DFT results

| Compound | Space group | Case | Method | Result | experiment |
|---|---|---|---|---|---|
| monoclinic CsAsH2 | Cm | (010) face, 8.9 Å thick | HSE06 | EA 1.33 eV | - |
| tetragonal AgAlSnTe4 | I-4 | neutral Te monovacancy (V_Te), 35-site supercell | r²SCAN50 | calculated largest energy gap near the Fermi level 3.084 eV; calculated energy separation between the highest filled and lowest empty states 3.084 eV | - |
| LN-type ZnSnO3 | - | - | MS0 | calculated largest energy gap near the Fermi level 1.771 eV; calculated energy separation between the highest filled and lowest empty states 1.771 eV | band gap = 3.4 eV |
| monoclinic Ba6RhPd | C2/m | neutral Pd monovacancy (V_Pd), 32-site supercell | r2SCAN | average outward displacement of the defect's nearest neighbors 0.082 Å; largest displacement magnitude among host-lattice atoms 0.135 Å | - |